{"compound": "tetragonal TiSrO₃", "space_group": "I4/mcm, No. 140", "system": "Co_Ti center, charge +1, spin 1, about C1 symmetry, nucleus: Co with 6 O at 1.75 to 1.99 Å, part of the defect and with the most spin", "method": "HSE06 hybrid DFT", "remark": "not checked against measurements; a lower, rearranged state exists; some of the distortion may be the host's own", "⁵⁹Co NQCC [MHz]": 84.2, "EFG asymmetry parameter η": 0.15}
{"compound": "Si₂N₂O", "space_group": "Cmc2₁, No. 36", "system": "Co_Si center, charge 0, spin 5/2, about C1 symmetry, nucleus: Co with 1 O at 1.78 Å and 3 N at 1.81 to 1.84 Å, part of the defect and with the most spin", "method": "HSE06 hybrid DFT", "remark": "not checked against measurements", "⁵⁹Co NQCC [MHz]": 46.8, "EFG asymmetry parameter η": 0.61}
{"compound": "AlN", "system": "Co_Al center, charge -2, spin 1, about C1 symmetry, nucleus: Co with 4 N at 2.06 to 2.14 Å, part of the defect and with the most spin", "method": "PBEsol on HSE06 geometries", "remark": "not checked against measurements", "⁵⁹Co NQCC [MHz]": 42.9}